Crystal	Symmetry	Case	Functional	Remark	Result
orthorhombic Ca<sub>3</sub>Au<sub>2</sub>Bi<sub>2</sub>	Cmmm	-	r2SCAN+rVV10	-	bulk elastic modulus 52 GPa
rhombohedral AuSbF<sub>6</sub>	R-3	-	PBE0	-	calculated electronic band gap 3.4 eV
cubic Ti<sub>2</sub>NbSn	Fm-3m	(1 1 0) surface	r²SCAN	-	work function φ 4.2 eV
tetragonal ScMn<sub>4</sub>Ga<sub>4</sub>Al<sub>4</sub>	I4/mmm	(1 0 0) surface	r²SCAN	-	γ<sub>surf</sub> 1.3 J m⁻²
triclinic Tm<sub>4</sub>B<sub>3</sub>C<sub>4</sub>	P-1	(1 1 0) surface	r²SCAN	-	work function φ 3.1 eV
rhombohedral perovskite BiAlO<sub>3</sub>	-	-	a thermal average over PBEsol's bands (fitted to HSE06's, with spin-orbit coupling)	-	electron conductivity mass m*<sub>c</sub> from the HSE06 band structure 0.495 m0
orthorhombic tin(II) selenide	Pnma	-	r²SCAN	-	electron-phonon coupling strength calculated with r2SCAN at a hole concentration of 0.05 per atom 0.52; logarithmic average phonon frequency ω<sub>log</sub> at 0.05 holes per atom in r2SCAN 7.3 meV; superconducting T<sub>c</sub> from an anisotropic r2SCAN calculation at a hole concentration of 0.05 per atom 1.1 K; superconducting T<sub>c</sub> at 0.05 holes/atom (r2SCAN) 1.0 K
tetragonal HfTe<sub>4</sub>	P4/mcc	-	r²SCAN	-	D<sub>calc</sub> 7.07 g/cc; decomposition energy (negative if stable) 32 meV/atom; cohesion energy 3.67 eV atom⁻¹; electronic DOS g(E<sub>F</sub>) 0.15 per eV per atom
tetragonal Ce<sub>5</sub>Sb<sub>4</sub>As	I4/mmm	-	r2SCAN+rVV10	-	mean atomic volume 32 Å³ per atom
CdZnSn2Sb4	I-4	-	r2SCAN+rVV10	-	D<sub>calc</sub> 5.73 g/cc; decomposition energy (negative if stable) 4 meV/atom; cohesion energy 2.70 eV atom⁻¹
rhombohedral Cd<sub>4</sub>TeS<sub>3</sub>	R3m	-	r2SCAN+rVV10	-	phononic thermal conductivity κ<sub>ph</sub> parallel to the crystallographic a axis at 300 K from the BTE at the r2SCAN level 4.34 W m⁻¹ K⁻¹; lattice thermal cond. κ<sub>latt</sub> ∥ b (T = 300 K, r2SCAN, Boltzmann eq.) 4.34 W m⁻¹ K⁻¹; c-axis κ<sub>lat</sub> at 300 K from first-principles Boltzmann transport (r²SCAN) 2.85 W m⁻¹ K⁻¹; r2SCAN BTE mean free path Λ<sub>50</sub> at 50% thermal conductivity accumulation at 300 K 34.4 nm; isotope-pure κ<sub>ph</sub> at T = 300 K, averaged over directions (BTE, r2SCAN) 3.93 W m⁻¹ K⁻¹; four-phonon contribution to the total scattering rate of heat-carrying phonons at 300 K (BTE, r2SCAN) 31.0 %
rhombohedral Mg<sub>4</sub>CdS<sub>5</sub>	R3m	(11-20) surface	r²SCAN	-	γ<sub>surf</sub> 0.6 J m⁻²
Mn6Rh6Ga3Ge	R-3m	(11-20) surface	r²SCAN	-	γ<sub>surf</sub> 1.7 J m⁻²
tetragonal Zr<sub>5</sub>Co<sub>4</sub>Ni	P4/mmm	-	r²SCAN	-	ΔH<sub>f</sub> -0.3 eV atom⁻¹
monoclinic WGeAs	C2/m	-	r²SCAN	-	ΔH<sub>f</sub> 0.0 eV atom⁻¹
Tl2MgSnTe4	I-42m	-	r2SCAN+rVV10 with independent particles and HSE06's gap, where absorption reaches 1 per μm	0.70 eV above the gap	threshold energy hν for an absorption coefficient of 1 per micron 1.65 eV
Fe5Pd4	I4/mmm	-	r²SCAN	-	bulk elastic modulus 173 GPa
perovskite YGaO<sub>3</sub>	-	-	Boltzmann equation in r2SCAN	-	fractional contribution of intermode tunnelling to κ<sub>ph</sub> at T = 300 K from the phonon Boltzmann equation in r2SCAN 8.62 %; r2SCAN Boltzmann-transport lattice thermal conductivity anisotropy (highest/lowest direction) at 300 K 1.12; κ<sub>lat</sub> along the lowest-conductivity axis (T = 300 K, BTE, r²SCAN) 6.65 W m⁻¹ K⁻¹; mean fractional phonon linewidth at T = 300 K from r²SCAN Boltzmann transport calculations 2.28 %; average lattice thermal conductivity at 300 K from the Boltzmann transport equation with r2SCAN 7.12 W m⁻¹ K⁻¹; average lattice thermal conductivity at 300 K for a grain size of 20 nm (r2SCAN) 3.32 W m⁻¹ K⁻¹
orthorhombic V<sub>2</sub>O<sub>3</sub>F	Cmcm	-	Boltzmann equation in the hybrid HSE06	-	relative weight of the Wigner coherence term in κ<sub>lat</sub> at 300 K (BTE with the HSE06 hybrid functional) 3.54 %; HSE06-BTE average phonon linewidth normalized by frequency at 300 K 0.97 %
hexagonal ruthenium(VI) oxide	P6<sub>3</sub>22	-	r²SCAN	-	ρ<sub>ph</sub>(300 K) along the best-conducting direction (r2SCAN, SOC-corrected where applicable) 23.19 uOhm cm
tetragonal Cu<sub>2</sub>ZnSiTe<sub>4</sub>	I-4	temperature: 600, bands: hse06, carriers: electrons, doping: 19	phonons at Γ and the response to a field (r2SCAN)	-	AMSET input static dielectric constant ε<sub>0</sub> 12.5; effective polar-mode energy E<sub>po</sub> 25 meV
hetaerolite (zinc manganese oxide)	-	-	HSE06, on the structure from r2SCAN+U	-	ion-clamped dielectric constant 4.52
BaIn	Cmcm	start: r²SCAN	G0W0@r2SCAN	-	inelastic lifetime τ of 2 eV electrons in the G0W0 approximation 3.4 fs; G₀W₀ IMFP for 2 eV electrons 1.8 nm; G0W0 hole lifetime at 2 eV 1.8 fs; inelastic mean free path (IMFP) of 2 eV holes from G₀W₀ 0.7 nm; G₀W₀ IMFP for 5 eV electrons 0.6 nm
Tl2GeSe3	P-1	-	r2SCAN's bands fitted to HSE06's (with spin-orbit coupling)	-	bandgap of the input band structure (HSE06 with SOC) 1.54 eV